We ran hybrid DFT (HSE06) on ZrRhNiCu (space group Pmmm) (+3% uniaxial strain along [001]) and found that its theoretical energy gap is 0.00 eV. We ran DFT (r2SCAN) on monoclinic GeHfN2O (space group Cm, No. 8) and found that its theoretical energy gap is 2.68 eV. We ran GW (G0W0@HSE06) on orthorhombic GeH3Cl (space group Cmc2_1, No. 36) and found that its theoretical energy gap is 8.24 eV. We ran evGW0@PBEsol on trigonal Mg2CdO3 (space group P-3m1, No. 164) (P = 2 GPa) and found that its theoretical energy gap is 4.00 eV.